According to RPBE, TiTaAlC (space group P-3m1) (P-3m1 order with 17% unlike pairs) has a density of states within about 0.4 eV of the Fermi energy of 0.340 states/eV per atom.

At the SCAN level, Mn3W2Si (space group P63/mmc) (-3.6% uniaxial strain along [0001], other dimensions held) shows a density of states within about 0.4 eV of the Fermi energy of 0.719 states/eV per atom, a near-E_F spin polarization of 38.09 % and a maximum local spin moment of 1.606 Bohr magnetons.

At the PBE+D3 level, Bi2Te (space group P-3m1) (remark: doubtful) shows a density of states within about 0.4 eV of the Fermi energy of 0.546 states/eV per atom.

At the DFT-PBEsol level, NiCo5Fe6 (space group Pmmm) shows a density of states within about 0.4 eV of the Fermi energy of 0.901 states/eV per atom, a near-E_F spin polarization of -63.68 % and a maximum local spin moment of 2.708 Bohr magnetons.